Task: estimate the HSE06 result for antifluorite Rb2O in Fm-3m.
Answer: lattice parameter a 6.774 Å, crystallographic density D<sub>x</sub> 3.995 g/cc, average distance from each atom to its closest neighbor 2.933 Å, minimum first-shell coordination distance d<sub>min</sub> of Rb 2.933 Å and longest Rb–neighbour distance in the first coordination sphere 2.933 Å
In experiments on it, a = 6.74 Å (fluorite, X-ray diffraction) and the density is 4 g/cm³ (cubic, 298 K).

Task: estimate the r2SCAN result for Sc<sub>4</sub>Rh<sub>8</sub>Zn<sub>2</sub>AlGa in I4/mmm.
Answer: density of states within about 0.4 eV of the Fermi energy 0.297 states/eV per atom

Q: What does SevenNet-l3i5 (machine-learned potential) give for Co3Ag2Cu2 in I4mm?
A: The mean atomic volume is 14 Å³ per atom.

Task: estimate the mTASK result for CdBe<sub>2</sub>HgS<sub>4</sub> in I-42m.
Answer: directional harmonic mean hole mass ⟨1/m<sub>h</sub>*⟩⁻¹ 0.482 m₀

Task: estimate the r2SCAN result for Y6Au4AlGa in Pmmm.
Answer: calculated electronic band gap 0.0 eV

Task: estimate the HSE06 result for Pr<sub>2</sub>Fe<sub>2</sub>O<sub>3</sub>Se<sub>2</sub> in I4/mmm (+1.5% (001) biaxial strain).
Answer: largest atomic spin magnetic moment 3.319 μB

Q: What does HSE06+D3(BJ) give for simple cubic P (at 10 GPa)?
A: The density of states within about 0.2 eV of the Fermi energy is 0.235 states/eV per atom and the average v<sub>F</sub> is 19.20 10⁵ m/s.

Q: What does HSE06 give for Fe<sub>2</sub>MnNiGe<sub>8</sub> in Immm (remark: doubtful: it includes the strain energy of another functional's geometry)?
A: The enthalpy of formation is 0.3 eV/atom.

Task: estimate the PBEsol result for AuCdAlTe<sub>3</sub> in Cm.
Answer: mean atomic volume 31 Å³ per atom

Task: estimate the B3LYP result for Zn<sub>6</sub>MnO<sub>8</sub> in Fm-3m.
Answer: calculated electronic band gap 3.7 eV

Task: estimate the rSCAN result for BaAl<sub>2</sub>SnO<sub>6</sub> in R-3.
Answer: calculated direct band gap 4.528 eV

Q: What does LDA give for IrAg in Pm-3m?
A: The mean atomic volume is 15 Å³ per atom.

Task: estimate the WC result for Pd<sub>3</sub>SeS<sub>5</sub> in R3 (remark: doubtful: it includes the strain energy of another functional's geometry).
Answer: enthalpy of formation -0.3 eV/atom

Task: estimate the HSE06 result for Hf<sub>6</sub>GeSi in Pm-3.
Answer: VRH Poisson's ratio 0.313, longitudinal wave velocity of the polycrystalline aggregate 3.928 km s⁻¹, transverse sound velocity v<sub>t</sub> of the polycrystalline aggregate 2.050 km s⁻¹ and elastic Debye temperature θ<sub>D</sub> 252.0 K

Q: What does PET-MAD-S 1.6 (machine-learned potential) give for ZrNbSi2Bi2 in P4mm (+1.2% uniaxial strain along [001])?
A: The strain energy is 0.633 meV/atom and the uniaxial tensile stress (negative in compression) is 0.742 GPa.

Q: What does optB88-vdW give for Hf<sub>3</sub>FeIr<sub>2</sub> in P4/mmm?
A: The magnetic moment per atom is 0.1 μB/atom.

Task: estimate the rSCAN result for TiSiC2 in R3m (R3m order with 38% unlike pairs) (remark: doubtful).
Answer: average electron effective mass 0.96 m₀

Task: estimate the GFN1-xTB (tight binding) result for NbW<sub>7</sub> in P4/mmm (+2.4% [110] uniaxial strain).
Answer: mean atomic volume 17 Å³ per atom

Task: estimate the OFR2 result for Hf<sub>6</sub>CoSe<sub>2</sub> in P-62m.
Answer: density of states within about 0.2 eV of the Fermi energy 0.523 states/eV per atom

Task: estimate the r2SCAN result for Zr<sub>2</sub>V<sub>4</sub>Mo<sub>2</sub>Si<sub>3</sub>Ge in C2 (fixed Zr<sub>2</sub>Ta<sub>4</sub>Mo<sub>2</sub>Si<sub>3</sub>Ge cell).
Answer: average distance from each atom to its closest neighbor 2.597 Å and average V-site bond length (15 nearest neighbors) 3.050 Å

Task: estimate the PBEsol result for Mg<sub>3</sub>Cd<sub>2</sub>ZnSe<sub>6</sub> in P3m1.
Answer: average electron effective mass 0.12 m₀

Q: What does SevenNet-0 (machine-learned potential) give for TiTaNiGe<sub>5</sub> in P4/mmm?
A: The mean atomic volume is 16 Å³ per atom.

Q: What does HSE06 give for HfO<sub>2</sub> in Pbca?
A: The calculated direct band gap is 5.999 eV.
When HfO2 (phase not stated) is measured, the smallest direct gap is 5.9 eV.

Task: estimate the PET-MAD-S 1.6 (machine-learned potential) result for CuAl<sub>3</sub> in P6<sub>3</sub>/mmc.
Answer: enthalpy of formation 0.0 eV/atom